Formula & System & Method & Remark & Result \\
\hline
a-InGaZnO (In:Ga:Zn = 1:3:2) & O atom (bonded to 1 In and 2 Ga; 2.99 Å from the defect) at interstitial H (charge -1; as H on metal; nearest metals Zn at 1.8 Å, In at 1.9 Å, Ga at 2.7 Å, In at 3.2 Å and Ga at 3.2 Å) & r²SCAN & such values missed their lab check; a learned potential made the glass; usually not the lowest form at this charge & ¹⁷O quadrupole coupling C_Q (eQV_zz/h) 5.48 MHz; EFG asymmetry parameter η 0.09 \\
CN adlayer on the N-terminated ε-TaN(10-11) surface & 1.12 nm² surface supercell & RPBE//rev-vdW-DF2 & not checked against measurements; at best metastable in rev-vdW-DF2; a forced packing, past saturation; lies above a mixture of thinner and denser layers in rev-vdW-DF2 & mean formation energy per adsorbate at 11.6 per nm², referenced to CH4(g), NH3(g) and H2(g) 3.28 eV \\
solid Cd(Me)2 & P21/c phase, molecular solid, 4 formula units in each primitive cell & rev-vdW-DF2 & this method missed its lab check on differences between like compounds; this functional's sublimation energies depend on the pseudopotentials & static sublimation energy without vibrational contributions 48.7 kJ/mol; enthalpy of sublimation at 298 K 43.7 kJ/mol; cohesive energy of the crystal relative to unrelaxed molecules 49.2 kJ/mol; molecular relaxation energy (gas-phase minimum minus isolated molecule at its crystal geometry) -0.5 kJ/mol \\
the reaction AlH(N(CH3)2)* → AlH* + N(CH3)2* on Al-terminated θ-CuAl2(001) & - & harmonic transition-state theory on RPBE//rev-vdW-DF2 & the surface itself rearranges & log10 k_fwd (s⁻¹) at 200 °C 5.1; log10 k_fwd (s⁻¹) at 300 °C 6.6; log10 k_fwd (s⁻¹) at 400 °C 7.7; log10 of the reverse rate coefficient in s⁻¹ per surface site at 300 °C, for unit coverages of the reacting species 9.2 \\
reaction B(SiH3)Cl2(g) → BCl2(g) + SiH3(g) & - & CCSD(T)//ωB97X-D3(BJ) & not checked against measurements & BDE at 0 K 3.66 eV \\
cleavage of the Hf–O bond of the hafnium silicate cluster model HfF3-OSi(OH)3 by HF2⁻ in water & 3 additional explicit waters, etchant concentration 1 mol/L, via initial coordination of the entering group to the metal & ωB97M-V/SMD//B3LYP-D4 & this method missed its lab check; the change with temperature is unreliable; the metal has fewer neighbors than in many solids, so may react far more easily than its film; the metal may hold too few waters; ωB97M-V's barriers on metals are below measured ones; forms with a further bridge, which can be much lower, were left out & Gibbs energy of activation at 80 °C taken as the largest increase from the reactants or any preceding minimum 40.1 kJ/mol; common logarithm of the transition-state theory (TST) rate per bond per second in 1 molar etchant at 80 °C 6.9 \\
4H-SiC & vacant Si site paired with F on the C site, 4H polytype, charge 0, spin 1/2, on the hexagonal site of C and the quasi-cubic site of Si, about C1 symmetry, nucleus: Si with 4 C at 1.83 to 1.90 Å, 1.83 Å from the atom with the most spin, the 3rd highest in isotropic coupling's size of 3 such & r²SCAN on HSE06 geometries & the isotropic part lacks core polarization & ²⁹Si Fermi contact term 26.8 MHz; ²⁹Si anisotropic hyperfine parameter b (with A∥ = a + 2b) -1.26 MHz \\
transition state of the gas-phase ligand exchange Ru(C2H5)Cp(CO)2 + AlCl3 → Ru(C2H5)Cl(CO)2 + AlCpCl2 & singlet PES, step 1/2 & ωB97X-D3(BJ) & - & r_Ru–C (bond cleaved in the reaction) 2.27 Å; bond order (Mayer) of the Ru–C bond broken on going from reactants to products 1.05; r_Al–Cl (bond cleaved in the reaction) 2.15 Å; bond order (Mayer) of the Al–Cl bond broken on going from reactants to products 0.91; r_Ru–Cl (bond formed during the reaction) 2.79 Å; Mayer bond order (MBO) of the Ru–Cl bond created during the reaction 0.30 \\
hydroxylated α-Al2O3(0001) surface with 15.3 bridging OH groups per nm² & Cl atom (in AlClHO; bonded to Al; accepting an H bond from O) of the adsorbed product of the step O-AlCl2* + H2O → O-AlCl(OH)* + HCl (earlier: AlCl3 monomer binds at O-H and loses Cl as HCl), at a coverage of 0.73/nm² & r²SCAN on r²SCAN+rVV10 geometries & the product may have lower forms & Bader charge on Cl in the ground state -0.83 e; Bader atomic charge q(Cl) in the core-hole final state, hole charge counted 0.00 e; adsorbate Bader electron gain in the core-hole state (overstates charge transfer) 0.14 \\
surface reaction Ti(C2H5)Br3* + H* → TiBr3* + C2H6* on the Al-terminated Al3Ti(110) surface & - & rev-vdW-DF2 & this method puts whole depositions too far uphill; the program warned about an electronic state & reaction energy at infinite separation of the adsorbed species -0.29 eV \\
CsCl-type IrAl(110) with one surface Ir vacancy per cell & surface cell area 101 Å² & PBEsol with spin–orbit coupling + Boltzmann transport & the same calculation in r2SCAN missed its lab check on pure metals; a wider cell would probably scatter more & diffuse scattering fraction 1 - p (0 for specular scattering) 0.382; ⟨Δρ·d⟩ per surface, average over current directions, thick film 16.59 μΩ cm nm; resistivity increase due to surface scattering times film thickness, per surface, for thick films carrying current along [001] 14.70 μΩ cm nm; resistivity increase due to surface scattering times film thickness, per surface, for thick films carrying current along [1-10] 18.41 μΩ cm nm; defect cross-section for diffuse scattering 19.1 Å²; ρt (defective) − ρt (clean), scaled to an areal defect density of 1 nm⁻² 8.30 μΩ cm nm \\
a-InGaZnO (In:Ga:Zn = 2:1:3) & Zn atom (bonded to 4 O; to 6 O without the defect; 2.44 Å from the defect) at interstitial H (charge +1; as a hydroxyl; nearest metals Zn at 2.4 Å, Zn at 2.4 Å, In at 2.7 Å, In at 2.8 Å and In at 2.8 Å) & r²SCAN & not checked against measurements; a learned potential made the glass; without the cell's charged background, about 0.2 eV higher per unit of positive charge; with the core hole its sign may differ & initial-state Zn 1s core-level binding energy shift relative to the Zn average in the defect-free film -0.30 eV; Zn 1s binding energy shift in the initial-state approximation, relative to the same atom without the defect 0.18 eV \\